First-principles data

Ba1 N10 Si7 (Pc), Al_Si, site 2a at 0.11 0.38 0.36, in the growth that favours it most; r2SCAN with HSE06 band edges (remark: further charges may be stable); formation energy with the Fermi level at midgap 0.35 eV
Ga2 H12 N3 O12 P3(201̄) surface (C2/c), O termination above O, O and 3 H, from the bulk band edges; r²SCAN; conduction band minimum below the vacuum level 2.7 eV